First-principles data

crystal & case & functional & remark & base-10 logarithm of the reaction rate in s⁻¹ per unoccupied site, starting from the gaseous reactant at 1 Torr and 25 °C & base-10 logarithm of the reaction rate in s⁻¹ per unoccupied site, starting from the gaseous reactant at 1 Torr and 250 °C & base-10 logarithm of the reaction rate in s⁻¹ per unoccupied site, starting from the gaseous reactant at 1 Torr and 600 °C \\
\hline
α-quartz SiO$_2$(10$\bar{1}$0) with 7.6 × 10¹⁴ vicinal silanols cm⁻² & etch step (*O)SiF3 + HCl(g) → *OH + SiClF3(g) (HCl breaking the last Si-O back bond; once the site has reacted with 2 HF), A$_{cell}$ = 1.31 nm² & transition-state theory on RPBE//r2SCAN+rVV10 & r2SCAN+rVV10 missed its lab check on barriers; a higher saddle may lie on the way & -25.8 & -14.0 & -7.6 \\